With PET-MAD-S 1.6 (machine-learned potential), we obtain for orthorhombic NbTa2ZrB4 (space group No. 25) a Hill-averaged shear modulus GH of 175.7 GPa, an E_Hill of 417.4 GPa, a Poisson's ratio (Voigt–Reuss–Hill average) of 0.188, a polycrystalline longitudinal sound velocity of 6.641 km/s, a transverse acoustic velocity vT in polycrystalline form of 4.117 km/s and a Debye temperature derived from elastic moduli of 593.6 K.
With PET-OMat-S+D3(BJ) (machine-learned potential), we obtain for rhombohedral HgCd3MgTe5 (space group No. 160) a Hill-averaged shear modulus GH of 10.75 GPa, an E_Hill of 29.46 GPa, an elastic constant C11 of 56.43 GPa, an elastic constant C12 of 30.96 GPa, an elastic constant C13 of 26.89 GPa and an elastic constant C33 of 59.81 GPa.